1. AlInGa2O6 (R3): PBE enthalpy of mixing ΔH_mix from the R3 end members AlIn3O6 and AlGa3O6 15.36 meV per atom